[mBEEF] NbRh₃ (Pm3̄m, cubic), (1 1 1) slab, 11.1 Å film (remark: doubtful: it includes the strain energy of another functional's geometry): E_surf = 2.40 J/m^2